Simulation summary

At the r2SCAN+rVV10 level, K4BiNp3S8 [R-3m, no. 166] shows a magnetic moment per atom of 0.8 μB/atom.